First-principles data

[HISS] O_i near the a-La2O3/a-SiO2 interface, 2.0 Å into the amorphous SiO2 from interface 1, bonded to 1 La + 1 O + 1 Si at charge 0, bonded to 2 Si at charge -2 (remark: one site in one model; a metastable level in HSE06; the defect moves or rebonds away from this site; not converged with the cell's size; its depth differs with its charge; the same calculation in HSE06 missed its lab check): (0/-1) charge transition level above the VBM of amorphous La2O3 = 2.39 eV
[RPBE on rescaled PBEsol geometries] Pt (platinum) (Fm-3m, cubic), suspended (111)-oriented film, 1.13 nm in thickness,, thickness: 5 atomic layers, top-side adsorbate: ordered O at 7.5 atoms/nm², temperature: 300 K, transport direction: [10-1] (remark: not checked against measurements): ballistic electrical conductance per unit transverse length = 16.0 G₀/nm, specific ballistic conductance Gb/A = 1.08 ×10¹⁵ S/m², conductance per unit cross section relative to bulk in the ballistic limit = 0.535, conductivity normalised by its bulk value at the same constant τ = 0.295, ballistic conductance normalized to the clean-film value in the same crystallographic direction = 0.587
[r²SCAN] amorphous ternary oxide containing gallium and zinc in a mole ratio of 1 to 5, O atom (bonded to 4 Zn; 3.37 Å from the defect) at an O vacancy (charge +2; the missing O was bonded to 1 Ga and 3 Zn; nearest metals Zn at 1.8 Å, Zn at 2.1 Å, Zn at 2.3 Å, Ga at 2.5 Å and Zn at 3.2 Å) (remark: such values missed their lab check; a learned potential made the glass): electric quadrupole coupling constant C_Q of the O-17 nucleus = 2.59 MHz, EFG asymmetry parameter η = 0.47
[RPBE//rev-vdW-DF2] the reaction SiH3CH3* → SiH2CH3* + H* on Si-terminated PtSi(011) (axes b < a < c) precovered with 6.3 Cl per nm², 1.58 nm² cell (remark: the surface itself rearranges; the reactant is unbound in this method, so this means little): activation energy (Ea) relative to the adsorbed reactant state = 1.20 eV
[r²SCAN] amorphous ternary oxide containing indium and zinc in a mole ratio of 5 to 1, O atom (bonded to 3 In; 3.84 Å from the defect) at an O vacancy holding two H (charge 0; as two H on metals; the missing O was bonded to 2 In and 1 Zn; nearest metals Zn at 1.9 Å, In at 2.2 Å, In at 2.4 Å, Zn at 3.2 Å and In at 3.4 Å) (remark: such values missed their lab check; a learned potential made the glass; the structure isn't a minimum in HSE06): electric quadrupole coupling constant C_Q of the O-17 nucleus = 5.57 MHz, EFG asymmetry parameter η = 0.43
[HSE06 (relaxed in HSE06)] substitutional fluorine impurity (F_O) in amorphous Ga2O3, at an O site with original Ga–O bond lengths of 1.82, 1.87 and 2.16 Å (remark: a learned potential made the glass; not checked against measurements; one site in one model): Fermi level, counted upwards from the conduction band minimum, at which the ion takes two electrons and parts into a neutral O vacancy and a distant ion (charge +1) = -0.13 eV
[HSE06 on r2SCAN geometries] amorphous In-Ga-Zn oxide (In:Ga:Zn = 2:3:1), O atom (bonded to 1 In, 2 Ga and 1 Zn; 2.37 Å from the defect) at an O vacancy with one H 2.9 Å away (charge -1; as H on metal; the missing O was bonded to 2 In and 2 Ga; the metals nearest to the vacant site are Zn at 0.9 Å, In at 2.2 Å, In at 2.4 Å, Ga at 2.6 Å and Zn at 3.4 Å) (remark: such values missed their lab check; a learned potential made the glass; metals trap two of the electrons, and in HSE06 such forms are almost never as stable as charge +1): electric quadrupole coupling constant C_Q of the O-17 nucleus = -4.09 MHz
[r2SCAN+rVV10] amorphous InGaZnO4 with 6.9 OH/nm², band of the antisymmetric C-H stretch of CH3 bonded to Al (4 modes per cell) at the reacting site after the step O-H* + AlMe3 → O-AlMe2* + CH4, cell covering 1.2 square nanometres (remark: not checked against measurements; one small patch, and a learned potential made the glass; the product may have lower forms): infrared intensity per cell for polarization perpendicular to the surface = 23 km/mol
[HSE06 on r2SCAN geometries] amorphous ternary oxide containing gallium and zinc in a mole ratio of 5 to 1, O atom (neighbours Ga at 1.87 Å (which has 3 O), Ga at 1.90 Å (5 O), Zn at 1.94 Å (3 O); 2.88 Å from the defect) at an O vacancy with one H 2.9 Å away (charge 0; as H on metal; the missing O was bonded to 3 Ga; the metals nearest to the vacant site are Ga at 1.7 Å, Ga at 1.8 Å, Ga at 2.2 Å, Ga at 3.4 Å and Ga at 3.4 Å) (remark: not checked against measurements; a learned potential made the glass; this form is never the stable one in HSE06): one-third of the trace of the ¹⁷O hyperfine tensor = -69.0 MHz, principal ¹⁷O HFCC (smallest in magnitude) = -54.0 MHz, ¹⁷O hyperfine tensor eigenvalue of second-largest magnitude = -55.0 MHz, largest-magnitude principal value of the ¹⁷O hyperfine tensor = -99.0 MHz
[r²SCAN] SiO2 on Si(001), Si dangling bond (backed by three Si, a centre of the Pb family) near the interface, 0.9 Å into the Si from interface 1, total charge -1, reaction: Si-H + H in a bond of the channel → bare Si + H2 (remark: one path at one site in one model; the bonds that change differ from those named; the reactants have a lower arrangement; only H's modes are counted, with one too many at the saddle; the same calculation in HSE06 missed its lab check): ΔE_ZPE‡ (forward, H) = -0.074 eV, zero-point energy contribution to the forward reaction barrier for deuterium = -0.053 eV, ΔE_ZPE,rev (H) = -0.054 eV, zero-point contribution to the barrier of the back reaction with deuterium = -0.038 eV, ΔZPE of reaction for H = -0.021 eV, ΔZPE of reaction for D = -0.015 eV
[ωB97M(2) with measured sublimation enthalpies and rev-vdW-DF2's formation energy of the solid] reaction CoCp(CO)2(g) + 2 SiH2Cl2(g) → CoSi2(s) + 5/2 C2H2(g) + 2 CO(g) + 4 HCl(g) (remark: the same calculation in ωB97M-V missed its lab check): enthalpy change of the reaction at 298 K = 8.99 eV
[RPBE] adsorbed antimony cluster of 5 atoms on clean TaC(100), prior to any reaction with the substrate (remark: the same calculation in r2SCAN+rVV10 missed its lab check): energy of the heaped or upright form relative to the flat-lying form = 0.33 eV
[LAK on r2SCAN geometries] amorphous In-Zn oxide (In:Zn = 1:5), In atom (bonded to 5 O; 3.58 Å from the defect) at an O vacancy (charge +2; the missing O was bonded to 4 Zn; nearest metals Zn at 1.9 Å, Zn at 2.2 Å, Zn at 2.5 Å, Zn at 2.5 Å and Zn at 3.3 Å) (remark: such values missed their lab check, which had only other elements; a learned potential made the glass): ¹¹⁵In quadrupole coupling C_Q (eQV_zz/h) = -166 MHz
[RPBE//r2SCAN+rVV10] bare Ti(0001) surface, reaction CoCp(CO)2 → Co(C5H5)(CO)* + CO* (dissociative adsorption), cell cross-section 1.19 nm² parallel to the surface (remark: r2SCAN+rVV10 missed its lab check on barriers; its electronic state is in doubt; may bind too weakly, as it quenches the slab's magnetism in r2SCAN+rVV10; r2SCAN+rVV10's magnetism here may be an artefact): activation barrier from the adsorbed state = 0.67 eV
[GGA-PBEsol] supported Ni_4 cluster on the θ-TaN(0001) surface with a complete NH layer in the next N positions (remark: an idealized termination; the same calculation in r2SCAN+rVV10 missed its lab check; reactions weren't searched for, so a lower one may exist): energy difference E(surface bonds broken) − E(lowest intact form) = -0.89 eV
[GGA-PBEsol] hydroxylated α-Al2O3(0001), with 15.3 bridging OH per nm², band of the Ti-O stretch of O bonded to two Al and Ti (mixed with the Al-O stretch of O bonded to two Al and Ti; one mode per cell) at the reacting site after the step O-SiMe3* + TiCl4 → O-TiCl3* + SiMe3Cl (earlier: SiMe3(NMe2) binds at O-H and loses NMe2 as HNMe2), 1.4 nm² cell (remark: such values missed their lab check in r2SCAN+rVV10; the product may have lower forms): harm. freq. = 752 cm⁻¹
[r²SCAN] amorphous In-Ga-Zn-O (In:Ga:Zn = 3:2:1), O atom (bonded to 3 In and 1 Ga; 3.53 Å from the defect) at interstitial H (charge -1; as a hydroxyl; nearest metals In at 2.5 Å, In at 2.6 Å, Ga at 2.6 Å, In at 2.6 Å and In at 2.8 Å) (remark: not checked against measurements; a learned potential made the glass; it may ionize in a larger cell; metals trap two of the electrons, and in HSE06 such forms are almost never as stable as charge +1; without the cell's charged background, about 0.2 eV higher per unit of positive charge; with the core hole its sign may differ): O 1s binding energy shift without final-state effects, relative to the O average in the defect-free film = -0.15 eV, O 1s BE shift (initial state only, same atom, defective minus pristine) = -0.15 eV
[HSE] diamond (carbon), Va_C-S_C pair, charge -1, spin 1/2, about D3d symmetry, nucleus: C with 3 C at 1.52 to 1.55 Å and 1 S at 1.97 Å, 1.97 Å from the atom with the most spin, mean of 6 alike: carbon-13 contact hyperfine coupling = 50.0 MHz, ¹³C anisotropic hyperfine parameter b (A∥ = a + 2b) = 9.01 MHz, atomic spin population (Voronoi partitioning) = 0.091 electrons, s-orbital spin population in the atom's PAW sphere = 0.008 electrons, site-projected net spin of p character (PAW sphere) = 0.048 electrons
[RPBE on r2SCAN geometries] NiSi (nickel monosilicide) (Pnma, orthorhombic), V solute, Δμi ≤ 0 and vacancy E_f ≥ 0 as the only bounds on the rich limits, no limits from other compounds (remark: not checked against measurements): equilibrium Ea for interstitial diffusion from the ground-state site, Ni-rich = 3.32 eV, equilibrium Ea for interstitial diffusion from the ground-state site, Si-rich = 3.81 eV
[HSE] 2% biaxially compression-strained free-standing 2H-WS2 monolayer carrying a single Ni adatom (remark: such sites, shapes and spins missed their lab check): M_tot (spin only, q = +1) = 1 μB, distance from Ni to the nearest S atom, charge state q = +1 = 2.24 Å, out-of-plane height of Ni above the monolayer's outer atomic plane in the +1 charge state = 1.28 Å, Ni Bader charge, charge state +1 = 0.64 e, M_tot (spin only, q = 0) = 0.0 μB, distance from Ni to the nearest S atom, charge state q = 0 = 2.10 Å
[r2SCAN+rVV10] α-cristobalite SiO2(101) surface with 4.9 single silanol groups per nm², band of the antisymmetric deformation of CH3 bonded to C (4 modes per cell) at the reacting site after the step O-HfCl3* + iPrOH → O-HfCl2(OiPr)* + HCl (earlier: HfCl4 binds at O-H and loses Cl as HCl), cell covering 1.6 square nanometres (remark: such values missed their lab check in r2SCAN+rVV10; the product may have lower forms): harmonic band position averaged over modes with intensities as weights = 1477 cm⁻¹, harmonic wavenumber ν̃ of the deuterated analogue (D instead of H) = 1062 cm⁻¹
[DD-r2SCAN] monoclinic hafnium dioxide (P2_1/c, monoclinic), W_Hf-Si_Hf pair, total spin moment of 0 μB in the +2 charge state and 1 μB in the +1 charge state (remark: the host also self-traps holes; such values missed their lab check): emission FWHM at 0 K for hole capture in charge state +1 = 0.54 eV
[r2SCAN + Landauer transport] Ag at the (11-24)[1-100] symmetric tilt grain boundary in hcp Ru, substituting for Ru, 3.1 solute atoms per nm² (remark: this method missed its lab check on pure metals' clean boundaries; may not be converged): added area-specific resistance vs. the undoped boundary = -0.061 fΩ m², specific resistance = 0.682 fΩ m², R̄ = 54.6 %, Landauer conductance per unit area = 0.8004 ×10¹⁵ S/m²
[PBE0-D3(BJ)/SMD//B3LYP-D4] aqueous cleavage of the Si-O bond of Si(C(CH3)3)(CH3)2-OSiH3 (a cluster model of a silylated oxide or low-k film) by water (helped by H3PO4), 3 additional explicit water molecules, 1 M etchant, direct pathway without adduct formation (remark: this method missed its lab check): Gibbs free energy of the reactant complex relative to the separated reactants at 25 °C = 19.3 kJ mol⁻¹, Gibbs energy of activation Δ‡G at 25 °C referenced to the separated reactants (Si–O bond making and breaking, 2 hydrogen transfers) = 126.7 kJ mol⁻¹, relative Gibbs energy of the post-reaction complex (25 °C, separated reactants as zero) = 28.1 kJ mol⁻¹